| Compound | Space group | Functional | Net moment [μB/atom] |
|---|---|---|---|
| Fe$_{2}$CoPt | No. 63 | GGA-PBE | 1.9 |